{"formula": "C15 SrIr2", "xc": "DFT (r2SCAN)", "nearest-neighbour spacing d(Ir–Ir) [Å]": 2.72, "closest Sr–Ir contact distance [Å]": 3.19}
{"formula": "Se1 Sn1 Te1", "sg": "No. 12", "case": "at 600 K", "xc": "r2SCAN+rVV10", "frequency at which the normalised accumulated lattice thermal conductivity reaches 50% [cm-1]": 40, "frequency at which the normalised accumulated lattice thermal conductivity reaches 90% [cm-1]": 87}
{"formula": "Mg3 N2", "sg": "No. 194", "case": "at 300 K", "xc": "DFT (r2SCAN)", "heat-carrier mean free path (median) [nm]": 19, "κ-weighted median phonon speed [km/s]": 5.0, "median τ_ph (heat carriers) [ps]": 3.0}
{"formula": "Pt3 S8 Ta2", "sg": "No. 55", "case": "CB electrons", "xc": "r2SCAN with spin–orbit coupling", "remark": "The undoped crystal's own electrons and holes change the coefficient by 10 μV/K or more up to 10¹⁹ per cm³ at 900 K, and the second set's often at heavier doping and lower temperature too. Those values hang on the gap, and on giving electrons and holes the same relaxation time. r2SCAN usually makes a gap too narrow. HSE06 gives these bands a gap of 1.15 eV", "thermopower S with 1e+18 carriers/cm³ at 300 K [uV/K]": -521, "thermopower S with 1e+19 carriers/cm³ at 300 K [uV/K]": -326, "thermopower S with 1e+20 carriers/cm³ at 300 K [uV/K]": -156, "thermopower S with 1e+21 carriers/cm³ at 300 K [uV/K]": -30}
{"formula": "orthorhombic perovskite BiInO3", "sg": "No. 33", "xc": "DFT (r2SCAN)", "rms displacement of O along the a axis at 298 K [Å]": 0.092, "√⟨u_b²⟩ of O at 298 K [Å]": 0.088, "rms displacement of O along c at 298 K [Å]": 0.093}
{"formula": "Al2 Ca1 Mg2 N4", "sg": "No. 8", "xc": "DFT (r2SCAN)", "remark": "signs depend on the cell's orientation", "linear EO (Pockels) coefficient r33 [pm/V]": -3.16, "linear EO (Pockels) coefficient r51 [pm/V]": -1.76, "linear EO (Pockels) coefficient r42 [pm/V]": 1.72, "linear EO (Pockels) coefficient r13 [pm/V]": -1.17, "linear EO (Pockels) coefficient r23 [pm/V]": 0.88, "linear EO (Pockels) coefficient r11 [pm/V]": 0.71}
{"formula": "C1 La2 N2 O2", "sg": "No. 164", "case": "free holes", "xc": "r2SCAN with spin–orbit coupling", "thermopower S with 1e+18 carriers/cm³ at 300 K [uV/K]": 815, "thermopower S with 1e+19 carriers/cm³ at 300 K [uV/K]": 616, "thermopower S with 1e+20 carriers/cm³ at 300 K [uV/K]": 418, "thermopower S with 1e+21 carriers/cm³ at 300 K [uV/K]": 215}
{"formula": "Ba3SnP3", "sg": "P21/c", "xc": "r2SCAN+rVV10", "rms vibrational amplitude of barium along a single axis at T = 298 K [Å]": 0.123, "rms vibrational amplitude of tin along a single axis at T = 298 K [Å]": 0.094, "rms vibrational amplitude of phosphorus along a single axis at T = 298 K [Å]": 0.115}
{"formula": "FeB-type HfSi", "sg": "Pnma", "case": "holes", "xc": "r2SCAN with spin–orbit coupling", "remark": "The undoped crystal's own electrons and holes change the coefficient by 10 μV/K or more up to 10²¹ per cm³ at 300 K, up to 10²¹ at 600 K and up to 10²¹ at 900 K, and the second set's often at heavier doping and lower temperature too. Those values, of which some even have their sign reversed, hang on the overlap, and on giving electrons and holes the same relaxation time. HSE06 gives these bands no gap", "peak relaxation-time-normalized power factor at 300 K [×10¹⁰ W/(m K² s)]": 0.047, "peak relaxation-time-normalized power factor at 600 K [×10¹⁰ W/(m K² s)]": 0.051}
{"formula": "Mn2 O5 Y1", "sg": "No. 55", "xc": "hybrid DFT (HSE06)", "high-frequency dielectric constant": 5.26, "refractive index n": 2.29, "linear birefringence": 0.304, "below-gap reflectance": 0.154, "optical polarizability [Å³ per formula unit]": 12.3}
{"formula": "Ag2CdSnS4", "sg": "I-42m", "xc": "HSE06 with spin–orbit coupling", "intrinsic electron or hole concentration at 900 K [per cm³]": 1.2e+16}
{"formula": "ferruccite (NaBF4)", "xc": "DFT (r2SCAN)", "calculated E_g [eV]": 9.11}
{"formula": "Cu2 La1 O2 Sc1 Se2", "sg": "No. 99", "xc": "DFT (r2SCAN)", "formation energy relative to the convex hull [meV/atom]": 101, "cohesive energy of the solid [eV atom⁻¹]": 5.39, "calculated density [g/cc]": 6.30}
{"formula": "Mg2 N3 Ta1", "sg": "No. 12", "case": "free holes", "xc": "HSE06 with spin–orbit coupling", "thermopower S with 1e+18 carriers/cm³ at 300 K [uV/K]": 468, "thermopower S with 1e+19 carriers/cm³ at 300 K [uV/K]": 277, "thermopower S with 1e+20 carriers/cm³ at 300 K [uV/K]": 138, "thermopower S with 1e+21 carriers/cm³ at 300 K [uV/K]": 72}
{"formula": "Al1 Ca2 F9 Pb1", "sg": "No. 2", "xc": "r2SCAN+rVV10", "phonon free energy at 50 K [meV/atom]": 52, "phonon free energy at 100 K [meV/atom]": 50, "phonon free energy at 200 K [meV/atom]": 38, "phonon free energy at 298 K [meV/atom]": 18, "phonon free energy at 600 K [meV/atom]": -84, "phonon free energy at 1000 K [meV/atom]": -275}
{"formula": "Ge2WF8", "sg": "P-1", "xc": "r2SCAN+U+rVV10", "specific heat at constant volume at 298 K [J/g·K]": 0.488}